Calculated properties

transition-state theory on ωB97M-V//r2SCAN+rVV10 run on methylated amorphous SiO2 (a model of SiOCH), with 2.8 Si-CH3 and 1.4 OH per nm², reaction O-H* + SiH(NMe2)3 → O-SiH(NMe2)2* + HNMe2 (SiH(NMe2)3 = tris(dimethylamino)silane), 1.45 nm² cell, gas at 10 Pa (remark: r2SCAN+rVV10 missed its lab check on sticking probabilities; one patch of a glass that a learned potential made; the slab may have a lower form) finished: log10 of the reverse rate constant in s⁻¹ (250 °C) = 0.5
r2SCAN+rVV10 run on amorphous HfO2 with 6.7 OH/nm², reaction O-[C3H9Si]* + LaCp3 → O-La(C5H5)2* + [C3H9Si]C5H5 (LaCp3 = tris(cyclopentadienyl)lanthanum) at a full inhibitor layer of (dimethylamino)trimethylsilane (bound by SiMe3(NMe2) + H* → SiC3H9* + C2H7N; 2.5 per nm²), less one molecule per cell,, lateral cell area: 1.19 nm² (remark: not checked against measurements; one patch of a glass that a learned potential made) finished: reaction energy (from the separated reactants to the adsorbed products) = -0.31 eV, reaction energy (from the separated reactants to the separated products) = 0.19 eV
rev-vdW-DF2//r2SCAN+rVV10 run on bare (110) face of tungsten, H2O adsorbed on a full inhibitor layer of diethyl sulfide (bound by Et2S → C2H5S* + C2H5*; 2.7 per nm²), lateral cell area: 1.48 nm² (remark: r2SCAN+rVV10 missed its lab check on layers' densities and losses; the reference surface relaxed to a lower form) finished: molecular adsorption energy (negative if bound) = -0.30 eV
transition-state theory on optB88-vdW//r2SCAN+rVV10 run on disordered RuO2 layer on Ru(0001), with 3.8 OH per nm² (a model of ruthenium's native oxide), H2 adsorbed on a full inhibitor layer of acetylacetone (enol) (bound by Hacac + OH* → C5H7O2* + H2O; 2.5 per nm²), 1.57 nm² cell (remark: r2SCAN+rVV10 missed its lab check on layers' densities and losses; its electronic state is in doubt; may be too slow, as its settled product isn't used; one patch of a glass that a learned potential made) finished: Arrhenius activation energy of molecular desorption (250 °C) = 0.05 eV, log10 of the rate constant of molecular desorption in s⁻¹ (150 °C) = 12.3, log10 of the rate constant of molecular desorption in s⁻¹ (250 °C) = 12.4, log10 of the rate constant of molecular desorption in s⁻¹ (350 °C) = 12.5, log10 of the rate constant of molecular desorption in s⁻¹ (450 °C) = 12.5
transition-state theory on r2SCAN+rVV10 run on bare Mo(110), reaction Al(iBu)3 → Al(iBu)2* + iBu* (Al(iBu)3 = triisobutylaluminium) at a full inhibitor layer of aniline (bound by aniline → C6H6N* + ½ H2; 2.6 per nm²), 1.54 nm² cell, gas at 10 Pa (remark: not checked against measurements; from a constrained structure, not a true saddle; with estimated vibrations) finished: log10 of the prefactor of the reaction from the adsorbed state in s⁻¹ (250 °C) = 11.9, log10 of the rate constant of the reaction from the adsorbed state in s⁻¹ (250 °C) = -26.8
transition-state theory on optB88-vdW//r2SCAN+rVV10 run on clean (100)-oriented TiN surface, reaction [C2H5S]* + Ru(tmm)(CO)3 → [C2H5S]Ru(tmm)(CO)2* + CO (Ru(tmm)(CO)3 = tricarbonyl(trimethylenemethane)ruthenium) at a full inhibitor layer of diethyl disulfide (bound by Et2S2 → 2 C2H5S*; 2.8 per nm²), cell footprint 1.78 nm², gas pressure set to 10 Pa (remark: not checked against measurements; a higher saddle may lie on the way; from a constrained structure, not a true saddle; its electronic state is in doubt; other bonds change too; with estimated vibrations) finished: log10 of the net rate per site in s⁻¹, ignoring competing reactions (150 °C) = -25.9, log10 of the net rate per site in s⁻¹, ignoring competing reactions (250 °C) = -21.4, log10 of the net rate per site in s⁻¹, ignoring competing reactions (350 °C) = -18.3
transition-state theory on r2SCAN+rVV10 run on amorphous Al2O3 with 7.2 OH/nm², reaction O-[C3H9Si]* + WF6 → O-WF5* + [C3H9Si]F at a full inhibitor layer of (dimethylamino)trimethylsilane (bound by SiMe3(NMe2) + H* → SiC3H9* + C2H7N; 2.7 per nm²), cell footprint 1.11 nm², gas pressure set to 10 Pa (remark: not checked against measurements; one patch of a glass that a learned potential made; the slab has a lower form; with estimated vibrations) finished: log10 of the net rate per site in s⁻¹, ignoring competing reactions (250 °C) = -6.4, log10 of the net rate per site in s⁻¹, ignoring competing reactions (400 °C) = -5.2, log10 of the net rate per site in s⁻¹, ignoring competing reactions (550 °C) = -4.5
optB88-vdW//r2SCAN+rVV10 run on bare Ru(0001), reaction AlEt3 → AlEt2* + Et* (AlEt3 = triethylaluminium) at a full inhibitor layer of butanethiol (bound by BuSH → C4H9S* + ½ H2; 5.7 per nm²), less one molecule per cell,, 1.57 nm² cell (remark: not checked against measurements) finished: reaction energy (from the separated reactants to the adsorbed products) = -0.37 eV
transition-state theory on r2SCAN+rVV10 run on bare (111) face of copper, bis(ethylcyclopentadienyl)ruthenium adsorbed on a full inhibitor layer of imidazole (bound by imidazole → C3H3N2* + ½ H2; 6.1 per nm²), lateral cell area: 1.48 nm² (remark: not checked against measurements; with estimated vibrations) finished: Arrhenius activation energy of molecular desorption (250 °C) = 0.57 eV, log10 of the prefactor of molecular desorption in s⁻¹ (250 °C) = 18.2, log10 of the rate constant of molecular desorption in s⁻¹ (150 °C) = 11.4, log10 of the rate constant of molecular desorption in s⁻¹ (250 °C) = 12.7
r2SCAN+rVV10 run on β-Si3N4(0001) with 6.0 OH and 6.0 NH per nm², carrying the product of O-H* + Ru(PhEt)(Et-chd) → O-Ru(PhEt)(Et-chd·H)*, H2 adsorbed, 1.50 nm² cell (remark: the slab has a lower form) finished: change in the cell's dipole moment on adsorption (positive if its positive end points outward) = -0.03 e Å, zero-point correction to the adsorption energy = 0.06 eV, harmonic entropy of adsorption (250 °C, 1 bar) = -72 J/(mol K)
rev-vdW-DF2//r2SCAN+rVV10 run on bare (110) face of tantalum, inhibitor layer of aniline (bound by aniline → C6H6N* + ½ H2), lateral cell area: 1.23 nm² (remark: r2SCAN+rVV10 missed its lab check on layers' densities and losses) finished: saturation coverage (until sites run out or further molecules gain over 2.0 eV less than the first) = 2.4 molecules per nm²
transition-state theory on optB88-vdW//r2SCAN+rVV10 run on NH2/H-terminated Si(100)-(2×1) (one of each per dimer, all NH2 on the same side of the dimer row), reaction N-H* + Ru(dmbd)(CO)3 → N-Ru(CO)3(dmbd·H)* (Ru(dmbd)(CO)3 = tricarbonyl(2,3-dimethylbutadiene)ruthenium), cell footprint 1.18 nm², gas pressure set to 10 Pa (remark: r2SCAN+rVV10 missed its lab check on sticking probabilities; a lower path may exist; with estimated vibrations) finished: log10 of the rate constant of the reaction from the adsorbed state in s⁻¹ (250 °C) = -2.8